Computed values

According to DFT (r2SCAN), MgPtZn2 in I4/mmm has a volume of 15 Å³ per atom. According to r2SCAN+D4, Nb2 S4 Sb3 in P2_1/m has a net moment of 0.0 μB per atom. At the DFT (r2SCAN) level, Al1 Au2 Si1 Th1 in P4/nmm shows a net moment of 0.0 μB per atom. According to r2SCANh, O47 Sb32 Sn1 in P1 has a calculated band gap of 1.5 eV.